Q: What does r2SCAN meta-GGA give for a defect pair of oxygen in an interstitial position and platinum at a substitutional site (O(i)–Pt(Si)) in silicon (charge -1, Cs symmetry, atom: the defect's O, with 2 Si as neighbours)?
A: The bond angle Si-O-Si is 176 degrees.

Task: estimate the r2SCAN meta-GGA result for a defect pair of substitutional oxygen on the nitrogen site and substitutional boron on the silicon site (ON–BSi) in β-silicon nitride (charge 0, Cs symmetry, atom: the defect's O, with 2 Si as neighbours).
Answer: bond angle Si-O-Si 130 degrees